[MACE-MPA-0 (machine-learned potential)] NbMn4Cd (F-43m), on the lattice of NbMn4In (remark: without LO-TO splitting): highest zone-center phonon frequency = 207 cm-1
[DFT-r2SCAN] costibite cobalt sulfoantimonide (Pmn2_1) (remark: without LO-TO splitting): highest zone-center phonon frequency = 347 cm-1
[DFT-r2SCAN] BaScZn4 (Pmmm) (remark: without LO-TO splitting): highest zone-center phonon frequency = 220 cm-1
[MACE-MPA-0 (machine-learned potential)] Zn2SSe (I-42d), +0.5% biaxial strain in the (110) plane (remark: without LO-TO splitting): highest zone-center phonon frequency = 283 cm-1
[DFT-HSE06] Y2CrN (R-3m), +3% biaxial strain in the (0001) plane, other dimensions held (remark: without LO-TO splitting): highest zone-center phonon frequency = 325 cm-1
[DFT-PBEsol] KZrAsO5 (C2/c) (remark: without LO-TO splitting): highest zone-center phonon frequency = 885 cm-1
[DFT-PBEsol] SrCu2Zn (R-3m) (remark: without LO-TO splitting): highest zone-center phonon frequency = 225 cm-1
[DFT-PBEsol] GaAlN2 (R3m), +1% biaxial strain in the (10-10) plane (remark: without LO-TO splitting): highest zone-center phonon frequency = 761 cm-1
[HSE06+D3] Zr3S2Se4 (R3), +2% uniaxial strain along [0001], other dimensions held (remark: without LO-TO splitting): highest zone-center phonon frequency = 313 cm-1
[DFT-PBEsol] Sr2CaLaIr (P4/mmm) (remark: without LO-TO splitting): highest zone-center phonon frequency = 150 cm-1
[DFT-PBEsol] CsKAsF6 (P3m1) (remark: without LO-TO splitting): highest zone-center phonon frequency = 504 cm-1
[DFT-PBEsol] MoAs (P4/nmm) (remark: without LO-TO splitting): highest zone-center phonon frequency = 263 cm-1